MACE-MPA-0 (machine-learned potential) predicts that Pt3Te8 (R-3) has a bulk modulus of 44 GPa.

DFT-HSE06 gives LiCa2RuO6 (P21/c) a DOS near EF (about ±0.4 eV) of 0.018 states/eV per atom and a largest on-site spin moment of 0.575 μB.

OFR2 gives a neutral Te-on-As antisite in La2AsTe (P4/mmm) (32-atom cell) (remark: doubtful) a DOS near EF (about ±0.4 eV) of 0.524 states/eV per atom.

DFT-r2SCAN gives CaLaCo4Ge4 (P4/mmm) a DOS near EF (about ±0.4 eV) of 0.632 states/eV per atom.

DFT-PBEsol predicts that CaLa4Y (P4/mmm) has a DOS near EF (about ±0.2 eV) of 1.401 states/eV per atom, a Hill shear modulus of 16.83 GPa, a Hill-averaged Young's modulus of 41.89 GPa, a C11 of 56.60 GPa, a C12 of 3.47 GPa and a C13 of 21.09 GPa.

DFT-r2SCAN gives AgCu2 (P-3m1) a DOS near EF (about ±0.4 eV) of 0.285 states/eV per atom.

DFT-HSE06 gives La2ScAg(110) surface (P4mm) (film thickness 5.0 Å) a calculated band gap of 0.00 eV.

r2SCAN+D3(BJ)-ATM gives MgZn2V2O8 (C2/m) (remark: doubtful) an effective mass of electrons of 4.36 mₑ.

DFT-PBEsol gives SrSn2Se3(10-10) surface (P-3m1) (film thickness 14.8 Å) an E_vac − E_VBM of 4.70 eV.

DFT-r2SCAN gives CrPd8(100) surface (I4/mmm) (film thickness 8.2 Å) (remark: not the ground state) a DOS near EF (about ±0.2 eV) of 1.575 states/eV per atom, a degree of spin polarisation around EF of 48.10 % and a largest on-site spin moment of 3.374 μB.

DFT-HSE06 gives a (101) slab of paratellurite (TeO2) (film thickness 12.2 Å) an E_vac − E_VBM of 6.85 eV.

DFT-PBEsol gives the (10-10) surface of IrCu3 (P63/mmc) (13.4 Å film) a calculated band gap of 0.00 eV.

DFT-HSE06 predicts that the Bi_Se defect (next to 1 Sn and 2 Ta) in a sheet of TaSnSSe3 (8.33% Bi doping) has a DOS near EF (about ±0.4 eV) of 0.142 states/eV per atom.

vdW-DF-C09 gives Ti3Sn (Cmcm) a DOS near EF (about ±0.4 eV) of 1.155 states/eV per atom.

HISS gives YSc4Pd5(110) surface (P4/mmm) (film thickness 4.7 Å) a DOS near EF (about ±0.2 eV) of 0.582 states/eV per atom.

HISS gives Mo2SSe2Te (Cm) a calculated minimum direct band gap of 1.702 eV and a direction-averaged hole mass mh (harmonic mean) of 1.014 mₑ.

r2SCAN+rVV10 predicts that the Ge_N defect (site 2 of 2) in α-Mg3N2 (substitution level 1/16) has a net magnetic moment of the simulation cell (spin only) of 1 μB and a largest on-site spin moment of 0.256 μB.

DFT-r2SCAN gives CdHgZn3Te5(010) surface (Cm) (film thickness 8.8 Å) an E_vac − E_VBM of 5.41 eV.

r2SCAN+SOC predicts that the Ta_Hf defect in HfTi3Al2 (P-3m1) (substitution level 1/6) has a DOS near EF (about ±0.4 eV) of 0.900 states/eV per atom.

DFT-r2SCAN gives RbO8(100) surface (C2/m) (film thickness 7.0 Å) a calculated band gap of 0.00 eV.

v2-sregTM predicts that Ti6ZnTe2 (P-62m) has a calculated band gap of 0.00 eV.

DFT-HSE06 gives Rh5Zn4Si(110) surface (P4/mmm) (film thickness 4.2 Å) (remark: doubtful: it includes the strain energy of another functional's geometry) an E_surf of 1.85 J/m^2.

SevenNet-l3i5 (machine-learned potential) gives Hf2O(010) surface (Pnnm) (film thickness 8.5 Å) an E_surf of 1.21 J/m^2.

SevenNet-0 (machine-learned potential) gives the (110) surface of RhGa4 (P-421c) (10.5 Å film) (remark: doubtful: the cells may differ in a second way, such as a distortion that only some of them made, so their differences needn't come from the stated change) an E_surf of 0.57 J/m^2.

SG4 predicts that a sheet of NbW4S8Se2 (Cm) (1-layer slab) has a DOS near EF (about ±0.2 eV) of 0.259 states/eV per atom.

DFT-PBEsol gives Y2Ni2Ga (Immm) a DOS near EF (about ±0.4 eV) of 0.773 states/eV per atom.

MACE-MPA-0 (machine-learned potential) gives InAlB4N6 (P3m1) a Hill shear modulus of 126.3 GPa, a Hill-averaged Young's modulus of 321.8 GPa, a C11 of 438.1 GPa, a C12 of 136.6 GPa, a C13 of 147.2 GPa and a C33 of 395.7 GPa.

DFT-HSE06 gives the Sc_Ga⁰ defect (site 1 of 2) in Sc4AuGa3 (P4/mmm) (supercell size: 32 atoms) a DOS near EF (about ±0.4 eV) of 0.554 states/eV per atom.

r2SCAN+rVV10 gives a neutral Mg vacancy (13-fold site) in Mg6YAg4 (P-6m2) (33-atom cell) a DOS near EF (about ±0.4 eV) of 0.411 states/eV per atom.

BLYP predicts that a (001) film of Ni2AuCu8 (about 11 Å thick (on the ordered crystal's own axes), with Pt for the outermost Cu) has a DOS near EF (about ±0.2 eV) of 0.612 states/eV per atom.

r2SCAN+SOC predicts that the Ga_Zn defect in CdHg2ZnS4 (I-42m) (substitution level 1/4) has a substitution energy of 0.81 eV.

DFT-r2SCAN gives the La_W defect in α-W (3.12% La doping) a DOS near EF (about ±0.4 eV) of 0.440 states/eV per atom.